Calculated properties

compound	system	functional	remark	result
amorphous SiO2 with 4.1 OH per nm²	MoOCl4 adsorbed on a full inhibitor layer of butylphosphonic acid (bound by BuPO3H2 + OH* → PC4H10O3* + H2O; 3.4 per nm²), less one molecule per cell,, 1.45 nm² cell, gas at 10 Pa	transition-state theory on r2SCAN+rVV10	not checked against measurements; one patch of a glass that a learned potential made; the slab has a lower form; with estimated vibrations	log₁₀ of the equilibrium fractional surface coverage of the undissociated molecule at 400 °C, reactions excluded -3.9
a-HfO₂ (6.7 OH/nm²)	H2 adsorbed on a full inhibitor layer of acetylacetone (enol) (bound by Hacac + OH* → C5H7O2* + H2O; 3.3 per nm²), at a gas pressure of 10 Pa, in a 1.19 nm² simulation cell	transition-state theory on r2SCAN+rVV10	this method missed its lab check on layers' densities and losses; one patch of a glass that a learned potential made	log₁₀ of the equilibrium fractional surface coverage of the undissociated molecule at 250 °C, reactions excluded -8.1
bare Ru(0001) slab	methoxo(methyl)bis(methylcyclopentadienyl)hafnium adsorbed on a full inhibitor layer of acetic acid (bound by AcOH → C2H3O2* + ½ H2; 7.6 per nm²), at a gas pressure of 10 Pa, in a 1.57 nm² simulation cell	transition-state theory on r2SCAN+rVV10	not checked against measurements; with estimated vibrations	log₁₀ of the equilibrium fractional surface coverage of the undissociated molecule at 250 °C, reactions excluded -9.9
a-Al₂O₃ (7.2 OH/nm²)	(cyclopentadienyl)indium adsorbed, at a gas pressure of 10 Pa, in a 1.11 nm² simulation cell	transition-state theory on rev-vdW-DF2//r2SCAN+rVV10	not checked against measurements; one patch of a glass that a learned potential made; the adsorbed molecule has a nearly broken bond; the slab has a lower form	log₁₀ of the equilibrium fractional surface coverage of the undissociated molecule at 250 °C, reactions excluded -5.1
bare Mo(110) slab	MoCl5 adsorbed on a full inhibitor layer of 1-octanethiol (bound by OctSH → C8H17S* + ½ H2; 5.9 per nm²), at a gas pressure of 10 Pa, in a 1.54 nm² simulation cell	transition-state theory on optB88-vdW//r2SCAN+rVV10	not checked against measurements; the adsorbed precursor is ionized, so this holds only at about one per cell; with estimated vibrations	log₁₀ of the equilibrium fractional surface coverage of the undissociated molecule at 400 °C, reactions excluded -4.9
bare W(110) slab	MoCl5 adsorbed on a full inhibitor layer of dichlorodimethylsilane (bound by SiMe2Cl2 → SiC2H6* + 2 Cl*; 2.0 per nm²), less one molecule per cell,, at a gas pressure of 10 Pa, in a 1.48 nm² simulation cell	transition-state theory on rev-vdW-DF2//r2SCAN+rVV10	not checked against measurements; the inhibitors move aside, over an unknown barrier; with estimated vibrations	log₁₀ of the equilibrium fractional surface coverage of the undissociated molecule at 400 °C, reactions excluded 0.0
bare Cu(111) slab	HfCl4 adsorbed on a full inhibitor layer of acetic acid (bound by AcOH → C2H3O2* + ½ H2; 6.7 per nm²), at a gas pressure of 10 Pa, in a 1.48 nm² simulation cell	transition-state theory on rev-vdW-DF2//r2SCAN+rVV10	not checked against measurements; the inhibitors move aside, over an unknown barrier; with estimated vibrations	log₁₀ of the equilibrium fractional surface coverage of the undissociated molecule at 250 °C, reactions excluded -5.6
OH/NH-covered β-Si₃N₄(0001), with 6.0 OH nm⁻² and 6.0 NH nm⁻²	tetrakis(tert-butoxo)hafnium adsorbed, at a gas pressure of 10 Pa, in a 1.50 nm² simulation cell	transition-state theory on ωB97M-V//r2SCAN+rVV10	not checked against measurements; the slab has a lower form	log₁₀ of the equilibrium fractional surface coverage of the undissociated molecule at 250 °C, reactions excluded -6.7
bare TiN(100)	MoO2Cl2 adsorbed on a full inhibitor layer of trimethoxy(phenyl)silane (bound by SiPh(OMe)3 → SiC8H11O2* + CH3O*; 1.1 per nm²), less one molecule per cell,, 1.78 nm² cell, gas at 10 Pa	transition-state theory on r2SCAN+rVV10	not checked against measurements; with estimated vibrations	log₁₀ of the equilibrium fractional surface coverage of the undissociated molecule at 400 °C, reactions excluded 0.0
bare Pt(111)	H2O adsorbed on a full inhibitor layer of (dimethylamino)trimethylsilane (bound by SiMe3(NMe2) → SiC5H14N* + ½ H2; 1.8 per nm²), 1.67 nm² cell, gas at 10 Pa	transition-state theory on rev-vdW-DF2//r2SCAN+rVV10	r2SCAN+rVV10 missed its lab check on layers' densities and losses	log₁₀ of the equilibrium fractional surface coverage of the undissociated molecule at 250 °C, reactions excluded -8.2